First-principles data

1. NdMn<sub>2</sub>Ge<sub>2</sub> (neodymium manganese germanide) (#139): r²SCAN ρ<sub>calc</sub> 6.98 g/cm3, decomposition energy (negative if stable) -116 meV atom⁻¹, density of states at the Fermi level 0.52 per eV per atom